DFT results

DFT-PBEsol predicts that Mg2ZnCdSe4 (Cm) (+1% biaxial strain in the (010) plane) has a strain energy per atom of 1.359 meV per atom and an average in-plane stress (σ$_{xx}$ + σ$_{yy}$)/2 (tensile > 0) of 0.850 GPa.